First-principles data

1. TiS (P63/mmc), -1.6% biaxial strain in the (10-10) plane: r2SCAN meta-GGA lowest optical-branch frequency at the BZ center (negative for an imaginary mode) 248.8 cm-1
2. RbTlHgS2 (P2/c): GGA-PBEsol (remark: doubtful) harmonic mean of the directional hole effective masses 0.771 m_0
3. ordered Ge0.375Si0.625 (No. 115): r2SCAN meta-GGA mean atomic volume 21.0 Å^3/atom
4. rock-salt TiC (Fm-3m): GGA-PBEsol λ_e-ph 0.200, average distance an electron travels between collisions at 300 K 21.69 nm
5. FrRuF6 (No. 148): r2SCAN+rVV10 max. atomic spin moment m_s 1.835 μB
6. MgAuAl4 (No. 12): GGA-PBEsol lowest optical-branch frequency at the BZ center (negative for an imaginary mode) 64.05 cm-1
7. HfPtZn4 (No. 191): r2SCAN meta-GGA enthalpy of formation -0.41 eV atom⁻¹
8. ZrFePt2 (No. 12): HSE06 hybrid DFT calculated band gap 0.00 eV
9. PbGaAlO4 (No. 125): GGA-PBEsol (remark: without LO-TO splitting) highest Γ-point phonon frequency 762 cm-1
10. Sc4Zr2ZnGaC2 (No. 139): HSE06 hybrid DFT compression modulus 119 GPa
11. AlSiS (R-3m), +1.5% biaxial strain in the (0001) plane: MACE-MPA-0+D3(BJ) (machine-learned potential) mean atomic volume 20.5 Å^3/atom
12. Cs2TlVSe4 (I-42m), -0.75% uniaxial strain along [110]: HSE06 hybrid DFT (remark: without LO-TO splitting) highest Γ-point phonon frequency 387 cm-1
13. MgLa3O (No. 221): SCAN mean atomic volume 26.5 Å^3/atom
14. GaAl2BP4 (No. 160), -2.4% biaxial strain in the (0001) plane: GFN1-xTB (tight binding) strain energy 12.75 meV atom⁻¹, average of the two in-plane principal stresses (tension taken as positive) -4.564 GPa
15. ordered SrS0.5Te0.5 (No. 123), on the lattice of Ba2STe: DD-RSH-CAM calculated E_g^dir 3.577 eV
16. In5GaP6 (P-4m2): AM05 harmonic mean of the directional hole effective masses 0.132 m_0
17. CsZnAs (No. 12): r2SCAN0 calculated E_g^dir 2.595 eV
18. Rh2AuAl (P4/mmm): HSE06 hybrid DFT enthalpy of formation -0.48 eV atom⁻¹
19. TiGaB (No. 187), -1% biaxial strain in the (0001) plane: PBEsol+DMFT max. long-lived d moment (PM state) 0.000 μB, largest instantaneous d-electron local moment 1.607 μB, effective mass enhancement 1.130
20. BeMn3Se4 (No. 160): HSE06 hybrid DFT (remark: not the ground state) max. atomic spin moment m_s 4.597 μB
21. ordered In0.5Al0.5BN2 (No. 25): r2SCAN meta-GGA harmonic mean of the directional hole effective masses 1.064 m_0
22. NbS (No. 63): GGA-PBEsol λ_e-ph 1.095, average distance an electron travels between collisions at 300 K 2.469 nm
23. InMnGaF6 (No. 149), +1.5% biaxial strain in the (0001) plane: GW (G0W0@r2SCAN) calculated band gap 6.17 eV
24. A15 Ta3Pt: r2SCAN meta-GGA highest Gamma-point phonon wavenumber of the calculated cell 247.7 cm-1, Poisson's ratio from the Hill-averaged bulk and shear moduli 0.301, longitudinal sound velocity v_l (polycrystalline) 4.660 km/s, v_t (polycrystal) 2.485 km/s, Debye temperature from elastic constants 320.1 K